compound & symmetry & case & theory & result \\
\hline
LaAl$_{2}$Si$_{2}$ & P$\bar{3}$m1 & +2% isotropic strain within the (0001) plane & HISS & D(E) averaged from about 0.2 eV below to about 0.2 eV above E$_{F}$ 0.306 states/eV per atom; energy relative to the unstrained structure 7.450 meV/atom; average of the two in-plane principal stresses (tension taken as positive) 2.640 GPa \\
Ge$_{7}$C & Amm2 & -1.6% isotropic strain within the (001) plane & PET-MAD-S 1.6 (machine-learned potential) & energy relative to the unstrained structure 4.392 meV/atom; average of the two in-plane principal stresses (tension taken as positive) -2.275 GPa \\
NiPdAg4 & Pmmm & on the lattice of PtPdAg4 & HSE06 & D(E) averaged from about 0.2 eV below to about 0.2 eV above E$_{F}$ 0.285 states/eV per atom \\
ZrZnGa & C2/m & - & PBEsol & room-temperature resistivity 27 μΩ cm \\